r²SCAN+rVV10 predicts that the band of the scissor of CH2 bonded to C and Ru (mixed with the C-C stretch of CH2 bonded to C and Ru; 2 modes per cell) at the reacting site after the step Ru(dmbd)(CO)3 → Ru(dmbd)(CO)2* + CO* (dmbd = 2,3-dimethylbutadiene) on bare W(110) (1.1 nm² cell) (remark: the product may have lower forms) has a share of the assigned vibration in the band of 65 %.
LDA gives a (111)-oriented rock-salt MgO/ZnO superlattice (2/2 cation-layer stacking, stress-free, R-3m symmetry, a_pc ≤ b_pc ≤ c_pc) (remark: the same calculation in PBEsol on the r2SCAN+rVV10 structure missed its lab check) an electronic contribution to the permittivity along a of 3.99, an ε_∞ (E ∥ b) of 3.99 and a high-frequency relative permittivity parallel to the c axis of 3.99.
r²SCAN+rVV10 gives a gain peak (mostly the rock of CH3 bonded to N; the lower in wavenumber of 2 such) in the infrared difference spectrum (after less before, reacting groups only, field normal to the surface, 20 cm-1 line width) of the step SiMe3(NMe2) → SiMe3* + NMe2* on bare MgO(100) (1.4 nm² cell) (remark: not checked against measurements; the product may have lower forms) an infrared intensity per cell of a single line as high as the gain peak of 7.9 km/mol.
HSE06 predicts that an O vacancy plus F close to the interface between amorphous Al2O3 and β-phase Ga2O3(-201) (3.3 Å inside β-phase Ga2O3 from interface #1) (remark: one site in one model; not checked against measurements) has an E_bind of F (isolated-atom reference, positive = stable against loss of the atom), same charge +1 with and without the atom of 6.27 eV, a binding energy (positive if bound) relative to a free F atom (Fermi level at the VBM of β-Ga2O3) of 3.01 eV, a binding energy (positive if bound) relative to a free F atom (Fermi level at mid-gap of β-Ga2O3) of 5.11 eV and a binding energy (positive if bound) relative to a free F atom (Fermi level at the CBM of β-Ga2O3) of 4.94 eV.
rev-vdW-DF2 predicts that the band of the antisymmetric C-H stretch of CH3 bonded to Si (4 modes per cell) at the reacting site after the step O-H* + SiMe3(NEt2) → O-SiMe2(NEt2)* + CH4 on Q³ α-cristobalite SiO2(101) surface (4.9 SiOH nm⁻²) (in-plane cell area of 1.6 nm²) (remark: the product may have lower forms) has a bond length averaged over the stretching bonds of 1.103 angstrom.
TASK gives N_O defect near the interface between amorphous Al2O3 and the amorphous InGaZnO4 beneath it (at a depth of 2.7 Å in amorphous InGaZnO4 from interface 2) (remark: one site in one model; the glass itself may hold the carrier; the defect moves or rebonds away from this site; an unsure charge correction; the same calculation in HSE06 missed its lab check) a Fermi level above the amorphous InGaZnO4 VBM at which charge states +5 and +4 have equal formation energy of 0.65 eV.
rev-vdW-DF2 predicts that c-CCH(O)CH2CH2CHCHCH2CH2/Rh(100) (remark: this method missed its lab check) has a formation energy w.r.t. H2O(g) + CH4(g) + H2(g) of 6.26 eV.
r²SCAN+rVV10 gives the Mo(110)/wz-Al0.67Sc0.33N(0001)/Mo(110) heterostructure under short-circuit conditions (8 cation planes thick, ordered alloy with zigzag chains of the rarer cation, bcc Mo strained to fit the film, abrupt single-domain model, polarized from bottom to top, with one N vacancy in the layer of cation plane 2 from the bottom, one per 83 Å², neutral cell) (remark: not checked against measurements) a nearest Sc-to-vacancy distance (relaxed) of 2.08 angstrom, a nearest N-to-vacancy distance (relaxed) of 2.73 angstrom and a nearest Al-to-vacancy distance (relaxed) of 1.84 angstrom.
DD-PBE0 on HSE06 geometries gives a Li atom occupying a Zr lattice site in m-ZrO2 (charge -2, spin 1/2, about C1 symmetry, nucleus: Zr with 7 O at 2.03 to 2.25 Å, 2.17 Å from the atom with the most spin) (remark: this charge is never the stable one) a local spin population from Voronoi analysis of -0.013 electrons.
LAK on r²SCAN geometries predicts that GaSb:Zn (F-43m, N_Zn = 2.7×10²⁰ cm⁻³, 1.56% of Ga sites) (periodic impurity array (q = 0), undoped r2SCAN+rVV10 latt. params., w/o SOC) (remark: not checked against measurements) has a hole Fermi energy E_v − E_F of the undoped host at equal hole density in the rigid-band approximation of 0.164 eV and a D(E_F) for rigid bands of the pure host at matched hole density of 2.6e+21 per eV per cm³.
PBEsol ΔSCF on r²SCAN+rVV10 geometries gives a Cl atom (bonded to Ti, and to Ga of the surface; one of 4 alike) of intact adsorbed TiCl4 on bare GaN(10-10) (coverage 1.01 per nm²) (remark: not checked against measurements; partly dissociated, with a bond stretched by over 18%) a Cl 2p3/2 XPS chemical shift referenced to the Cl atom bonded to Ti in the free TiCl4 molecule of -2.16 eV.
ωB97X-D3(BJ) gives gaseous IrH(C2H4)(CH3)Cp a μ_tot of 2.13 D.
HSE06 gives monoclinic (P21/c) Hf0.75Zr0.25O2 with Ga on 12.5% of the cation sites and compensating vacancies on 3.12% of the O sites (stress-free, one quasi-random Hf21Zr7Ga4O62 cell) (remark: not checked against measurements) a pseudocubic lattice parameter, shortest axis of 5.112 angstrom, an intermediate edge length of the pseudocubic cell of 5.129 angstrom and a long-axis lattice parameter of the pseudocubic cell of 5.328 angstrom.
harmonic transition-state theory on rev-vdW-DF2 gives the reaction SiH3N(CH3)2* → SiH2N(CH3)2* + H* on Si-terminated C54-TiSi2(111) precovered with 3.9 (Cp) per nm² (in-plane cell area 1.82 nm²) (remark: this method missed its lab check on clean surfaces' barriers; the layer has a lower arrangement that the search missed; getting through the layer probably has a higher barrier; may be too fast, as any rise to the separated fragments isn't counted) a common logarithm of the reaction probability per surface collision from the gas phase at 300 °C, layer blocking not included of -8.1.
r²SCAN + one-dimensional multiphonon theory with HSE06 coupling gives the complex formed by a Ti atom occupying a Si lattice site and H at an interstitial site in β-Si3N4 in P6_3/m, hexagonal (spin-polarized, total moment 0 μB at charge state +1 and 1 μB at charge state 0, not the lowest-energy structure but a metastable one at charge state 0) (remark: other routes probably dominate; depends on where the coupling is taken; such values missed their lab check badly, and real capture can be far faster) a hole capture cross-section σ_p at 300 K via direct multiphonon emission, defect charge q = 0 before capture of 1.5e-21 cm².
r2SCAN predicts that an unsupported (101) film with a thickness of 1.88 nm, made of Al3Os2 in I4/mmm, tetragonal (31-layer slab, Al-terminated on both sides, outermost Al–Al interlayer spacing 0.59 Å before relaxation) (remark: magnetic here, unlike the bulk, perhaps spuriously; functionals differ widely on its moments) has a largest local magnetic moment on any atom of 0.39 Bohr magnetons, a minimum local magnetic moment (negative if antiparallel to the largest) of 0.00 Bohr magnetons and a Σμ_i over all atoms in the 31-atom cell of 0.92 Bohr magnetons.
ωB97M-V//r²SCAN+rVV10 predicts that the reaction Hf(tfac)2* + Cl* + Htfac(g) → Hf(tfac)3* + HCl(g) (tfac = trifluoroacetylacetonate) at a top Hf atom (originally bonded to 4 O and 3 Cl) on chlorinated monoclinic HfO2(-111), with 9.2 Cl per nm² (1.31 nm² cell) (remark: not checked against measurements; crowded by its periodic images; includes the strain of a crowded layer; may include a rearrangement of the surface) has a reaction energy of ligand uptake of -0.21 eV.
harmonic transition-state theory on rev-vdW-DF2 gives the reaction Al(N(CH3)2)2* + CuCl* → Al(N(CH3)2)2Cl* + Cu* on Al/Cu-terminated θ-CuAl2(101) (remark: this method missed its lab check on barriers) a log10 of the site-normalized forward rate constant in s⁻¹ at unit coverages, 200 °C of 12.2, a log10 of the site-normalized forward rate constant in s⁻¹ at unit coverages, 300 °C of 12.5, a log10 of the site-normalized forward rate constant in s⁻¹ at unit coverages, 400 °C of 12.7 and a log10 of the reverse rate constant in s⁻¹ at 300 °C, per site at unit coverages of 7.7.
HSE06 on r²SCAN geometries predicts that a Ga atom (bonded to 4 O; 3.19 Å from the defect) at an O vacancy (charge +2; the missing O was bonded to 1 In and 2 Ga; nearest metals In at 2.2 Å, Ga at 2.4 Å, Ga at 3.2 Å, In at 3.7 Å and Ga at 3.8 Å) in non-crystalline In–Ga–Zn oxide with [In]:[Ga]:[Zn] = 3:2:1 (remark: such values missed their lab check; a learned potential made the glass) has a quadrupole interaction constant C_Q of the ⁷¹Ga nucleus of 22.3 MHz.
optB88-vdW on rev-vdW-DF2 geometries predicts that an ordered monolayer of the amine C8H19N (R-NH2 → RNH2*, R = octyl) on pristine (110) face of RuO2 (coverage 2.55 molecules nm⁻², 1 per surface cell) (remark: not checked against measurements; r2SCAN+rVV10's magnetism here may be an artefact; without spin, though the layer may be magnetic) has a reaction energy per molecule relative to the uncoated surface and gas-phase molecules (negative = favorable) of -3.06 eV.
PBEsol ΔSCF on r²SCAN+rVV10 geometries predicts that a Cl atom (bonded to Ta of the surface; one of 2 alike) of reacted GeCl4 (split into Cl2Ge (on Ta) and 2 × Cl (on Ta)) on distorted cubic TaN(100) without adsorbates (adsorbate coverage of 0.65 per nm²) (remark: not checked against measurements; the thin slab distorts; the surface is metastable, as it has a lower form; the slab is probably too thin, so it may be 0.4 eV off; other products may be lower) has a Cl 2p3/2 binding energy shift relative to Cl bonded to Ge in gas-phase GeCl4 (work function of the adsorbate-free surface added) of -4.66 eV.
BEEF-vdW on rescaled rev-vdW-DF2 geometries predicts that Mo/Si-terminated tetragonal MoSi2(110) with one Mo atom at 4.6 Å depth replaced by Br (Br moves off-site on relaxation) (remark: the same calculation in rev-vdW-DF2 missed its lab check on pure metals) has an E_sub (Br from HBr(g) − ½H2(g), Mo to Mo(s)) of 7.74 eV.
HSE06 predicts that the complex formed by a C atom occupying a N lattice site and a C atom occupying a N lattice site in wurtzite AlN (charge -1, spin 1/2, about Cs symmetry, nucleus: Al with 1 C at 1.91 Å and 3 N at 1.91 to 1.93 Å, 1.91 Å from the atom with the most spin) has an e²qQ/h of ²⁷Al of -7.81 MHz, an EFG asymmetry parameter η of 0.75, a local spin population from Voronoi analysis of 0.001 electrons, a N_s↑ − N_s↓ in the atom's PAW sphere of 0.001 electrons, a site-projected net spin of p character (PAW sphere) of 0.001 electrons and an integrated d spin density inside the atomic PAW sphere of 0.002 electrons.
r²SCAN+rVV10 predicts that HBr on unterminated Si(111)-(2×2) adatom/rest-atom surface (adsorbed without dissociation, 0.65/nm²) (remark: at best metastable, as a reacted form is lower in r2SCAN+rVV10) has an E_def(surface) of 0.06 eV, a deformation energy of the adsorbate of 0.40 eV, an interaction energy between the deformed adsorbate and the deformed surface of -0.89 eV, a nonlocal vdW term of the adsorption energy of -0.08 eV, a change in zero-point energy upon adsorption of -0.02 eV and a highest adsorbate harmonic frequency of 912 cm-1.